{"compound": "WRu2Si", "space_group": "P4/mmm, no. 123", "method": "DFT (PBEsol)", "Debye characteristic temperature from elastic data [K]": 483.1}
{"compound": "SrIrGe2", "space_group": "R-3m, no. 166", "method": "DFT (PBEsol)", "Debye characteristic temperature from elastic data [K]": 240.7}
{"compound": "monoclinic AlNbO4", "method": "r2SCAN meta-GGA", "Debye characteristic temperature from elastic data [K]": 643.0}
{"compound": "LuScGe2O7", "space_group": "C2", "method": "DFT (PBEsol)", "Debye characteristic temperature from elastic data [K]": 418.4}
{"compound": "Ir3PtAl4", "space_group": "Pmmm, no. 47", "method": "DFT (PBEsol)", "Debye characteristic temperature from elastic data [K]": 403.0}
{"compound": "Cs2RbTlF4", "space_group": "P2/m, no. 10", "method": "DFT (PBEsol)", "Debye characteristic temperature from elastic data [K]": 170.8}
{"compound": "Sb2S2Se", "space_group": "Pnnm, no. 58", "method": "PET-OMat-S (machine-learned potential)", "Debye characteristic temperature from elastic data [K]": 203.8}
{"compound": "Cs2HfSe3", "space_group": "Cmcm", "method": "DFT (PBEsol)", "Debye characteristic temperature from elastic data [K]": 129.5}
{"compound": "Hf2ZrPb3", "space_group": "Cmmm, no. 65", "method": "HSE06 hybrid DFT", "Debye characteristic temperature from elastic data [K]": 208.2}
{"compound": "LaZn4In", "space_group": "Cmmm", "method": "HSE06 hybrid DFT", "Debye characteristic temperature from elastic data [K]": 301.8}
{"compound": "Ba3SrHf2Se8", "space_group": "C2", "method": "DFT (PBEsol)", "Debye characteristic temperature from elastic data [K]": 149.8}
{"compound": "Sc3GaN4", "space_group": "Cmmm, no. 65", "method": "DFT (PBEsol)", "Debye characteristic temperature from elastic data [K]": 777.9}
{"compound": "Zr4AgAl3", "space_group": "Pmmm, no. 47", "method": "DFT (PBEsol)", "Debye characteristic temperature from elastic data [K]": 325.0}
{"compound": "CoCuAl5", "space_group": "Cm, no. 8", "method": "DFT (PBEsol)", "Debye characteristic temperature from elastic data [K]": 419.1}
{"compound": "Ga3AsSb2", "space_group": "P3m1", "method": "r2SCAN meta-GGA", "Debye characteristic temperature from elastic data [K]": 287.5}
{"compound": "Mg3SnSe4", "space_group": "Cmmm", "method": "r2SCAN meta-GGA", "Debye characteristic temperature from elastic data [K]": 329.1}
{"compound": "ZrRh2Ni", "space_group": "P4/mmm, no. 123", "method": "DFT (PBEsol)", "Debye characteristic temperature from elastic data [K]": 442.5}
{"compound": "BaSrZn2", "space_group": "P4/mmm, no. 123", "method": "DFT (PBEsol)", "Debye characteristic temperature from elastic data [K]": 206.5}
{"compound": "Y2SiSe", "space_group": "P4/mmm, no. 123", "method": "DFT (PBEsol)", "Debye characteristic temperature from elastic data [K]": 350.5}
{"compound": "CrTiCoSi", "space_group": "F-43m, no. 216", "method": "DFT (PBEsol)", "Debye characteristic temperature from elastic data [K]": 552.8}
{"compound": "SrAuSi2P3", "space_group": "P2_1/m, no. 11", "method": "SevenNet-0 (machine-learned potential)", "Debye characteristic temperature from elastic data [K]": 155.3}
{"compound": "MgRuPd2", "space_group": "P4/mmm, no. 123", "method": "DFT (PBEsol)", "Debye characteristic temperature from elastic data [K]": 332.6}
{"compound": "Ca2HfNbSb4", "space_group": "P2/m, no. 10", "method": "DFT (PBEsol)", "Debye characteristic temperature from elastic data [K]": 241.4}
{"compound": "Cd3ZnSe3Te", "space_group": "P3m1, no. 156", "method": "DFT (PBEsol)", "Debye characteristic temperature from elastic data [K]": 189.6}
{"compound": "KRhSSe", "space_group": "R3m, no. 160", "method": "DFT (PBEsol)", "Debye characteristic temperature from elastic data [K]": 301.2}
{"compound": "Hf2GaN", "space_group": "R-3m, no. 166", "method": "DFT (PBEsol)", "Debye characteristic temperature from elastic data [K]": 368.5}
{"compound": "LaPtZn", "space_group": "P-6m2, no. 187", "method": "rev-vdW-DF2", "Debye characteristic temperature from elastic data [K]": 149.2}
{"compound": "LiIn2AsS2", "space_group": "I-4m2", "method": "DFT (PBEsol)", "Debye characteristic temperature from elastic data [K]": 245.6}
{"compound": "In3GaP2Sb2", "space_group": "Pmm2, no. 25", "method": "DFT (PBEsol)", "Debye characteristic temperature from elastic data [K]": 243.3}
{"compound": "Hf2WRu", "space_group": "P4/mmm, no. 123", "method": "DFT (PBEsol)", "Debye characteristic temperature from elastic data [K]": 307.2}
{"compound": "SiO2", "space_group": "C222_1, no. 20", "system": "at a pressure of 2 GPa", "method": "DFT (PBEsol)", "Debye characteristic temperature from elastic data [K]": 436.3, "experiment": "SiO2 (α-quartz, P3121) at ambient pressure: Debye temperature 558 K (low-temperature limit)"}
{"compound": "NbPt", "space_group": "P4/mmm, no. 123", "method": "DFT-LDA", "Debye characteristic temperature from elastic data [K]": 388.9}